Cu2PdCo4Ni in P4/mmm was studied in PBEsol, where its density of states within about 0.4 eV of the Fermi level equals 1.208 states/eV per atom, its spin polarisation near the Fermi level equals -69.98 % and its largest spin moment on one atom equals 1.696 μB. CoPt3 in Pmmm was studied in vdW-DF (remark: doubtful: it includes the strain energy of another functional's geometry), where its energy of formation equals -0.02 eV per atom. The (0001) surface of Y4RuIr2 in R-3m (15.5 Å film) was studied in HSEsol, where its theoretical band gap equals 0.00 eV. In4Si in P-1 was studied in HSE06, where its theoretical band gap equals 0.00 eV.